CoAgF4 [Cmmm] / PBEsol (remark: not the ground state) / enthalpy of formation: -1.5 eV atom⁻¹
ScY3Si6Ge6 [Cm] / PET-OMat-S (machine-learned potential) / enthalpy of formation: -0.4 eV atom⁻¹
GaBaLiP2 [C2/m], (110) slab, 7.6 Å thin film / HISS+SOC (remark: doubtful: it includes the strain energy of another functional's geometry) / surface energy σ: 0.9 J/m2
Cs2GeCl5Br [I4mm], Te-for-Br substitution, 1/4 substitution / r2SCAN / calculated largest energy gap near the Fermi level: 0.773 eV / calculated energy of the lowest unoccupied state relative to the highest occupied state: 0.000 eV
CdCa2Sb2 [Pnma], (010) slab, 9.2 Å thin film / PBEsol / mean nearest-neighbour distance: 2.915 Å / slab thickness between the outermost nuclei: 7.424 Å / separation of the closest pair of atoms: 2.783 Å
In2ScSe4 [R-3m], 2D slab, 1-layer / r²SCAN+D3(BJ) / density of electronic states g(E) within roughly 0.2 eV on either side of the Fermi level: 0.508 states/eV per atom
VP4 [C2/m], (001) surface, 4.9 Å film / r²SCAN+rVV10 / work function Φ: 5.5 eV
FrRb3Te2 [P-4m2], neutral Te vacancy, 24-atom cell / DD-RSH-CAM / calculated largest energy gap near the Fermi level: 1.663 eV / calculated energy of the lowest unoccupied state relative to the highest occupied state: 1.559 eV
ordered Mg0.5Hg0.5S [Cm], (010) slab, 10.3 Å thin film / HSE06 / calculated energy band gap: 2.6 eV
SnPt2U [P63/mmc], Ga-for-Sn substitution, 1/8 substitution / SevenNet-0 (machine-learned potential) / substitutional energy: -0.9 eV
Cu3Co3Pt2 [C222] / MACE-MPA-0 (machine-learned potential) / bulk modulus K: 174 GPa
InZnScY [F-43m], (110) slab, 5.0 Å thin film / r2SCAN / density of electronic states g(E) within roughly 0.2 eV on either side of the Fermi level: 1.288 states/eV per atom